DFT results

[HSE06 on r2SCAN geometries] a-InGaZnO4 (low density, 5.24 g/cc), O atom (bonded to 2 In, 1 Ga and 1 Zn at 1.82 to 2.65 Å), pristine structure from quench run 6 (remark: such values missed their lab check; a learned potential made the glass): ¹⁷O quadrupole coupling constant (C_Q) = -4.49 MHz
[RPBE + harmonic transition-state theory on rescaled r2SCAN geometries and vibrations] AlRh (Pm-3m, no. 221), migration of the Cl interstitial, P_Cl2 = 1 bar, hypothetical dilute solution with compound formation suppressed (remark: not checked against measurements; the small cell strains the interstitial, raising its energy; the small cell strains the saddle, raising its energy): log₁₀ of the permeability Φ (atoms m⁻¹ s⁻¹) at 100 °C = -79.8, log₁₀ of the permeability Φ (atoms m⁻¹ s⁻¹) at 400 °C = -36.4, log₁₀ of the permeability Φ (atoms m⁻¹ s⁻¹) at 800 °C = -16.2